{"formula": "AlSn₃", "sg": "P4/mmm, tetragonal", "xc": "PBE", "near-Fermi-level density of states (DOS, window half-width ≈ 0.2 eV) [states/eV per atom]": 0.530}
{"formula": "Ru2RhNiAl4", "sg": "R-3m", "case": "-2% uniaxial strain along [0001]", "xc": "PBE", "near-Fermi-level density of states (DOS, window half-width ≈ 0.2 eV) [states/eV per atom]": 0.191, "E(ε) − E(0) [meV atom⁻¹]": 5.184, "uniaxial stress σ (positive in tension) [GPa]": -6.546}
{"formula": "Al₄CuRh", "sg": "P4/mmm, tetragonal", "xc": "WC", "near-Fermi-level density of states (DOS, window half-width ≈ 0.2 eV) [states/eV per atom]": 0.473}
{"formula": "ordered Ge₀.₁₂₅Sn₀.₈₇₅", "sg": "P-43m, cubic", "case": "+1.6% uniaxial strain along [110]", "xc": "PBEsol+D3(BJ)", "near-Fermi-level density of states (DOS, window half-width ≈ 0.2 eV) [states/eV per atom]": 0.081}
{"formula": "Hf₂N₄NbTi", "sg": "R3m, rhombohedral", "case": "+2% biaxial strain in the (0001) plane, other dimensions held", "xc": "PBEsol", "near-Fermi-level density of states (DOS, window half-width ≈ 0.2 eV) [states/eV per atom]": 0.407, "average in-plane stress (tensile positive) [GPa]": 12.11}
{"formula": "simple cubic Bi", "sg": "Pm-3m, cubic", "xc": "rSCAN", "near-Fermi-level density of states (DOS, window half-width ≈ 0.2 eV) [states/eV per atom]": 0.520, "Fermi-surface average of v_F [10⁵ m/s]": 17.63}
{"formula": "HfVN2", "sg": "P4/mmm", "case": "-3.6% uniaxial strain along [100], other dimensions held", "xc": "r2SCAN", "remark": "not the ground state", "near-Fermi-level density of states (DOS, window half-width ≈ 0.2 eV) [states/eV per atom]": 0.336, "Fermi-surface average of v_F [10⁵ m/s]": 5.141, "degree of spin polarisation around E_F [%]": 36.77, "maximum site-projected spin moment [Bohr magnetons]": 1.766}
{"formula": "WTaSe2Te2", "sg": "P-6m2", "case": "-0.8% uniaxial strain along [1-100]", "xc": "optB86b-vdW", "near-Fermi-level density of states (DOS, window half-width ≈ 0.2 eV) [states/eV per atom]": 0.562, "E(ε) − E(0) [meV atom⁻¹]": 0.636, "uniaxial stress σ (positive in tension) [GPa]": -1.044}
{"formula": "AuLi₂Sn", "sg": "F-43m, cubic", "case": "+2.4% biaxial strain in the (111) plane, other dimensions held", "xc": "PBEsol+D3(BJ)", "near-Fermi-level density of states (DOS, window half-width ≈ 0.2 eV) [states/eV per atom]": 0.265, "Fermi-surface average of v_F [10⁵ m/s]": 10.12}
{"formula": "C₃HfNbW", "sg": "P3m1, trigonal", "case": "on the lattice of TaNbWC3", "xc": "PBEsol", "near-Fermi-level density of states (DOS, window half-width ≈ 0.2 eV) [states/eV per atom]": 0.333}
{"formula": "InBSb2", "sg": "P3m1", "xc": "RPBE+D3", "near-Fermi-level density of states (DOS, window half-width ≈ 0.2 eV) [states/eV per atom]": 0.236, "Fermi-surface average of v_F [10⁵ m/s]": 4.861}
{"formula": "Al₂B₆Fe", "sg": "C2/m, monoclinic", "xc": "PBEsol", "near-Fermi-level density of states (DOS, window half-width ≈ 0.2 eV) [states/eV per atom]": 0.249, "degree of spin polarisation around E_F [%]": -12.35, "maximum site-projected spin moment [Bohr magnetons]": 1.859}
{"formula": "CGe₃", "sg": "P3m1, trigonal", "xc": "LDA+SOC", "near-Fermi-level density of states (DOS, window half-width ≈ 0.2 eV) [states/eV per atom]": 0.189, "Fermi-surface average of v_F [10⁵ m/s]": 4.357}
{"formula": "NbNi₄", "sg": "I4/m, tetragonal", "xc": "r2SCAN", "near-Fermi-level density of states (DOS, window half-width ≈ 0.2 eV) [states/eV per atom]": 1.044}
{"formula": "Br₂N₂NbSc", "sg": "P-6m2, hexagonal", "case": "on the lattice of ScNbN2I2", "xc": "PBEsol", "near-Fermi-level density of states (DOS, window half-width ≈ 0.2 eV) [states/eV per atom]": 0.781}
{"formula": "N₄ScTi₃", "sg": "Pm-3m, cubic", "case": "+2% biaxial strain in the (001) plane", "xc": "revTPSS", "near-Fermi-level density of states (DOS, window half-width ≈ 0.2 eV) [states/eV per atom]": 0.395}